DFT results

Crystal	Symmetry	Method	Remark	Result
MgMn$_{2}$SiO$_{6}$	R3, no. 146	MACE-MPA-0 (machine-learned potential)	not the ground state	elastic constant C44 61.34 GPa; Poisson's ratio (Hill average) 0.298; longitudinal speed of sound in a polycrystal 7.805 km/s; transverse speed of sound in a polycrystal 4.189 km/s; elastic Debye temperature 646.4 K
SbTiO3	R3m	MACE-MPA-0 (machine-learned potential)	-	elastic constant C44 29.10 GPa; Poisson's ratio (Hill average) 0.338; longitudinal speed of sound in a polycrystal 5.205 km/s; transverse speed of sound in a polycrystal 2.575 km/s; elastic Debye temperature 358.4 K
YHfNi$_{2}$	P4/mmm, no. 123	MACE-MPA-0 (machine-learned potential)	-	elastic constant C44 18.83 GPa; Poisson's ratio (Hill average) 0.352; longitudinal speed of sound in a polycrystal 3.942 km/s; transverse speed of sound in a polycrystal 1.886 km/s; elastic Debye temperature 240.9 K
Pt$_{2}$Ti$_{3}$Al$_{5}$	P4/mmm, no. 123	MACE-MPA-0 (machine-learned potential)	-	elastic constant C44 97.38 GPa; Poisson's ratio (Hill average) 0.307; longitudinal speed of sound in a polycrystal 5.743 km/s; transverse speed of sound in a polycrystal 3.032 km/s; elastic Debye temperature 404.9 K
ordered Ga$_{0.5}$Al$_{0.5}$S	P$\bar{6}$m2, no. 187	PET-OMAD-S+D3(BJ) (machine-learned potential)	-	elastic constant C44 14.99 GPa; Poisson's ratio (Hill average) 0.247
Y$_{6}$Sc$_{2}$CN	P4/mmm, no. 123	SevenNet-0 (machine-learned potential)	-	elastic constant C44 16.83 GPa; Poisson's ratio (Hill average) 0.335; longitudinal speed of sound in a polycrystal 4.694 km/s; transverse speed of sound in a polycrystal 2.338 km/s; elastic Debye temperature 269.1 K
Co4AgTi5	P4/mmm	DFT (PBEsol)	-	elastic constant C44 59.55 GPa; largest spin moment on one atom 0.740 μB; Poisson's ratio (Hill average) 0.359; longitudinal speed of sound in a polycrystal 5.648 km/s; transverse speed of sound in a polycrystal 2.647 km/s; elastic Debye temperature 372.6 K
ScAuIn5	P4/mmm	PET-OMAD-S (machine-learned potential)	-	elastic constant C44 10.50 GPa; Poisson's ratio (Hill average) 0.411; longitudinal speed of sound in a polycrystal 3.105 km/s; transverse speed of sound in a polycrystal 1.204 km/s; elastic Debye temperature 143.3 K
PbCdSn2Te4	I4/mmm	SevenNet-0 (machine-learned potential)	-	elastic constant C44 10.01 GPa; Poisson's ratio (Hill average) 0.295; longitudinal speed of sound in a polycrystal 3.080 km/s; transverse speed of sound in a polycrystal 1.662 km/s; elastic Debye temperature 173.0 K
CrAs2	P-6m2	vdW-DF3-opt1	-	elastic constant C44 55.41 GPa; Poisson's ratio (Hill average) 0.293; longitudinal speed of sound in a polycrystal 5.146 km/s; transverse speed of sound in a polycrystal 2.784 km/s; elastic Debye temperature 359.3 K
Mg2Zn2SeTe3	P-4m2	MACE-MPA-0 (machine-learned potential)	-	elastic constant C44 22.00 GPa; Poisson's ratio (Hill average) 0.326; longitudinal speed of sound in a polycrystal 3.841 km/s; transverse speed of sound in a polycrystal 1.954 km/s; elastic Debye temperature 208.7 K
SrCa2Te3	P-3m1	PET-OMat-S (machine-learned potential)	-	elastic constant C44 27.34 GPa; Poisson's ratio (Hill average) 0.242; longitudinal speed of sound in a polycrystal 3.809 km/s; transverse speed of sound in a polycrystal 2.221 km/s; elastic Debye temperature 225.4 K
Ta$_{3}$V$_{2}$Mo$_{4}$	P$\bar{3}$m1, no. 164	MACE-MPA-0 (machine-learned potential)	-	elastic constant C44 104.3 GPa; Poisson's ratio (Hill average) 0.371; longitudinal speed of sound in a polycrystal 5.514 km/s; transverse speed of sound in a polycrystal 2.500 km/s; elastic Debye temperature 332.4 K
Pb$_{4}$SnSTe$_{4}$	R$\bar{3}$m, no. 166	PET-OMAD-S (machine-learned potential)	-	elastic constant C44 41.70 GPa; Poisson's ratio (Hill average) 0.289; longitudinal speed of sound in a polycrystal 2.972 km/s; transverse speed of sound in a polycrystal 1.619 km/s; elastic Debye temperature 170.6 K
Mn$_{2}$IrN	P$\bar{6}$m2, no. 187	SevenNet-0 (machine-learned potential)	-	elastic constant C44 20.92 GPa; Poisson's ratio (Hill average) 0.447; longitudinal speed of sound in a polycrystal 5.476 km/s; transverse speed of sound in a polycrystal 1.692 km/s; elastic Debye temperature 255.3 K
Sc9Al3SO2	P-3m1	SevenNet-l3i5 (machine-learned potential)	-	elastic constant C44 50.91 GPa; Poisson's ratio (Hill average) 0.315; longitudinal speed of sound in a polycrystal 7.356 km/s; transverse speed of sound in a polycrystal 3.827 km/s; elastic Debye temperature 479.8 K
Al	P6/mmm, no. 191	r2SCAN meta-GGA	-	elastic constant C44 -3.94 GPa
LiZrIrSn	F-43m	r2SCAN meta-GGA	-	elastic constant C44 102.6 GPa; Poisson's ratio (Hill average) 0.277; longitudinal speed of sound in a polycrystal 5.012 km/s; transverse speed of sound in a polycrystal 2.786 km/s; elastic Debye temperature 360.4 K
Ag$_{3}$NO$_{3}$Se	R3c, no. 161	MACE-MPA-0 (machine-learned potential)	-	elastic constant C44 11.38 GPa; Poisson's ratio (Hill average) 0.391; longitudinal speed of sound in a polycrystal 2.853 km/s; transverse speed of sound in a polycrystal 1.206 km/s; elastic Debye temperature 161.6 K
Sc$_{2}$Au$_{4}$Cd$_{3}$	P$\bar{3}$m1, no. 164	PET-MAD-S 1.6 (machine-learned potential)	-	elastic constant C44 15.97 GPa; Poisson's ratio (Hill average) 0.410; longitudinal speed of sound in a polycrystal 3.015 km/s; transverse speed of sound in a polycrystal 1.178 km/s; elastic Debye temperature 148.1 K
BeCo$_{2}$Si	P4/mmm, no. 123	PET-OMat-S (machine-learned potential)	-	elastic constant C44 138.9 GPa; Poisson's ratio (Hill average) 0.280; longitudinal speed of sound in a polycrystal 7.386 km/s; transverse speed of sound in a polycrystal 4.083 km/s; elastic Debye temperature 636.7 K
Y$_{3}$SbO$_{6}$	R$\bar{3}$, no. 148	MACE-MPA-0 (machine-learned potential)	-	elastic constant C44 48.43 GPa; Poisson's ratio (Hill average) 0.326; longitudinal speed of sound in a polycrystal 6.059 km/s; transverse speed of sound in a polycrystal 3.080 km/s; elastic Debye temperature 411.4 K
CuPtNiGa	P4/nmm	MACE-MPA-0 (machine-learned potential)	-	elastic constant C44 85.11 GPa; Poisson's ratio (Hill average) 0.357; longitudinal speed of sound in a polycrystal 4.462 km/s; transverse speed of sound in a polycrystal 2.104 km/s; elastic Debye temperature 298.8 K
Co$_{15}$AgSn$_{4}$	P4/mmm, no. 123	r2SCAN meta-GGA	doubtful	elastic constant C44 98.89 GPa; Poisson's ratio (Hill average) 0.319; longitudinal speed of sound in a polycrystal 4.868 km/s; transverse speed of sound in a polycrystal 2.510 km/s; elastic Debye temperature 354.2 K